Calculated properties

## Zn4SeS3 in P-43m, interstitial Li, an ordered alloy
HSE06 results
distance from the Li atom to its nearest neighbour, S (charge +1): 2.34 Å